Computed values

formula & space group & system & method & remark & ΔE_f [eV] \\
\hline
Sc2Bi3SbTe9 & P1 & neutral Te vacancy (site 4 of 9), 30-atom cell, from the pure elements & SCAN+rVV10 & doubtful: it includes the strain energy of another functional's geometry & 1.47 \\
Ag3Au & C2/m & neutral vacant Ag site (next to 8 Ag and 4 Au), 36-atom cell, Ag-rich & MACE-MPA-0 (machine-learned potential) & - & 0.75 \\
SnIn2Ag12Au & P4mm & neutral vacant Ag site (site 8 of 8), 32-atom cell, from the pure elements & N12 & doubtful: it includes the strain energy of another functional's geometry & 0.96 \\
Co4HfSc & F-43m & neutral vacant Hf site, 24-atom cell, from the pure elements & DFT-PBEsol & doubtful: the cells may be in different spin or electronic states, so their differences needn't come from the stated change & 2.76 \\
In3NPSb & Cm & neutral vacant In site (site 6 of 6), 36-atom cell, from the pure elements & hybrid DFT (HSE06) & doubtful: it includes the strain energy of another functional's geometry & 3.58 \\
Al2Ga2NP3 & P1 & neutral vacant Ga site (next to 4 P), 32-atom cell, from the pure elements & hybrid DFT (HSE06) & doubtful: it includes the strain energy of another functional's geometry & 4.74 \\
Sn12GeSiO16 & P3m1 & neutral Li interstitial, 30-atom cell, from the pure elements & DFT-PBEsol & - & -0.81 \\
Bi3Ti2Cu & P-4m2 & neutral antisite Cu on the Bi sublattice (8-fold site), 24-atom cell, from the pure elements & MACE-MPA-0 (machine-learned potential) & - & 1.11 \\
Pt2TiSe3Te3 & P3m1 & neutral vacant Pt site (next to 3 Se and 3 Te), 36-atom cell, from the pure elements & MACE-MPA-0 (machine-learned potential) & doubtful: it includes the strain energy of another functional's geometry & 2.29 \\
TiPdNiAl & F-43m & neutral Ti-on-Ni antisite, 32-atom cell, from the pure elements & hybrid DFT (HSE06) & doubtful: it includes the strain energy of another functional's geometry & 0.25 \\
VTe4 & Cccm & neutral vacant vanadium site, 30-atom cell, V-rich & DFT (r2SCAN) & - & 1.70 \\
AlInMg3O6 & R3m & neutral native Mg interstitial, 33-atom cell, from the pure elements & MACE-MPA-0 (machine-learned potential) & - & 2.00 \\
AuGaTe2 & P1 & neutral Au-on-Ga antisite (next to 1 Au and 4 Te), 32-atom cell, from the pure elements & BLYP & doubtful: it includes the strain energy of another functional's geometry & 0.95 \\
Ag2Pd9Pt & P4/mmm & neutral vacant Ag site, 24-atom cell, from the pure elements & vdW-DF3-opt1 & doubtful: it includes the strain energy of another functional's geometry & 1.72 \\
Al3P2As & P-4m2 & neutral Al vacancy (site 1 of 4), 48-atom cell, from the pure elements & MACE-MPA-0 (machine-learned potential) & - & 3.78 \\
ZnCd4Mg3O8 & Pmm2 & neutral vacant Mg site (site 2 of 2), 32-atom cell, from the pure elements & MACE-MPA-0+D3(BJ) (machine-learned potential) & - & 6.66 \\
BiAu3Sr4 & I4/mmm & neutral vacant Sr site, 32-atom cell, from the pure elements & DFT-PBEsol & - & 1.92 \\
AlBNP & Pmc2_1 & neutral vacant Al site, 64-atom cell, from the pure elements & DFT-PBEsol & doubtful: the cell isn't fully relaxed & 4.00 \\
TaYO4 & Pmn2_1 & neutral vacant O site (3-fold site), 24-atom cell, from the pure elements & DFT-PBEsol & - & 6.00 \\
ordered AlAs0.5Sb0.5 & R-3m & neutral vacant Al site, 28-atom cell, from the pure elements & r2SCAN+SOC & doubtful: it includes the strain energy of another functional's geometry & 0.32 \\
ZnV2N & R-3m & neutral vacant Zn site, 28-atom cell, from the pure elements & DFT (LDA) & doubtful: it includes the strain energy of another functional's geometry & 2.22 \\
NbZr2Hf2S10 & P3m1 & neutral vacant Zr site (site 1 of 2), 45-atom cell, from the pure elements & MACE-MPA-0 (machine-learned potential) & doubtful: it includes the strain energy of another functional's geometry & 7.22 \\
AlPd5Nb & P4/mmm & neutral antisite Pd on the Al sublattice, 28-atom cell, from the pure elements & SG4 & doubtful: it includes the strain energy of another functional's geometry & 2.34 \\
Ti5TaAl6 & Cmmm & neutral Ti vacancy (next to 8 Al and 4 Ti), 36-atom cell, from the pure elements & DFT (r2SCAN) & - & 2.13 \\